Calculated properties

r2SCAN ΔSCF on r2SCAN+rVV10 geometries predicts that a surface Zn atom (bonded to 3 O, and to N of the adsorbate; 1.2 Å below the adsorbate-free surface's top heavy atom; one of 2 alike) beside the adsorbed product of the step O-H* + Hf(NMe2)4 → O-Hf(NMe2)3* + HNMe2 on hydroxylated wurtzite ZnO(0001), with 5.6 bridging OH per nm² (coverage 0.92 per nm²) (remark: its lab check passed, but had no case like this; the slab has an unscreened polarization field; the slab's own field lowers the top's lines by roughly 0.2 eV against the substrate's; the product may have lower forms) has a core-level Zn 2p3/2 binding-energy shift (relative to the substrate's own line) of 0.09 eV and an initial-state part of the Zn 2p3/2 shift (relative to the substrate's own line) of 0.18 eV.

rev-vdW-DF2 predicts that Hf(N(CH3)2)4(NH2) adsorbed on Hf/N-terminated HfN(100) (remark: this method missed its lab check) has a formation energy (against Hf(s), CH4(g), NH3(g) and H2(g)) of 0.80 eV.